Simulation summary

Crystal  Space group  Theory  Remark  Result
CuAgB2S2Se2  C2  PBEsol  doubtful: two programs disagree under PBEsol  electron effective mass 0.39 electron masses
Ag₂BaSiS₂Te₂  C2  PBEsol+D3  -  volume 24.7 Å³ per atom
Ti4CSb2N  P-3m1  PBEsol  -  calculated band gap 0.00 eV
SnGa₅  Cmmm  LDA  -  volume 19.2 Å³ per atom